Simulation summary

r2SCAN+U predicts that a (1 0 0)-oriented surface of Ni5GeO4(BO3)2 [Pmc21] has a γ_surf of 1.15 J/m². RPBE predicts that Hf8C4N3 [C2/m] has a DFT-RPBE adsorption energy E_ads of H of -0.512 eV. GGA-PBEsol gives Ca3IrZn2 [Pnma] a modulus of rigidity (G) of 20 GPa and an E of 51 GPa. r²SCAN predicts that a (0001)-oriented surface of Sc2AuZn16 [R3m] (remark: on the ScZn3 side of (0001), C next to Sc, H to Sc and Zn) has an activation barrier Ea for CH4(ads) dissociation calculated with the r2SCAN functional of 1.20 eV, a dissociative adsorption barrier of gas-phase CH4 (r2SCAN) of 1.085 eV and a r2SCAN TS energy for CH4 dissociation relative to the gas-phase molecule and clean surface of 1.09 eV. HSE gives MgB2C2 [Pnnm] a magnetic moment per atom of 0.00 Bohr magnetons per atom. GGA-PBEsol gives TaPd [P4/nmm] an incompressibility of 227 GPa. the study of adsorption in BEEF-vdW (on RPBE's structures) gives a (0001)-oriented surface of CaCu5-type NdPt5 (slab: large) a BEEF-vdW error estimate for E_ads(O) of 0.20 eV. r²SCAN gives ScNiGe [Pnma] a calculated density of 6.34 g/cm^3, an E_compound − E_competing phases of -59 meV/atom, an E_coh of 5.04 eV per atom and a DOS at the Fermi level of 0.43 per eV per atom.